Q: What does r²SCAN on r²SCAN+rVV10 geometries give for an O atom (in C8H24N4O3Ta; bonded to C, O and Ta) of the adsorbed product of the step O-Ta(NMe2)4* + O3 → O-Ta(NMe2)3(NMeCH2-OOOH)* (earlier: Ta(NMe2)5 binds at O-H and loses NMe2 as HNMe2) on SiO2(101) (α-cristobalite, single SiOH: 4.9 nm⁻²) (surface coverage 0.61 nm⁻²) (remark: the product may have lower forms)?
A: The ground-state Bader charge of O is -0.62 e.

Q: What does DFT-r2SCAN give for a S–H defect pair (S_O–H_i) in m-HfO2 (charge +3, on the O site with 3 Hf at 2.04 to 2.14 Å, atom: O with 1 H at 0.98 Å, 3 Hf at 2.23 to 2.29 Å, 1 O at 2.55 Å and 1 S at 2.61 Å, 1.0 Å from the defect)?
A: The ground-state Bader charge of O is -1.34 e and the Δq_Bader(O) relative to the pristine bulk is -0.05 e.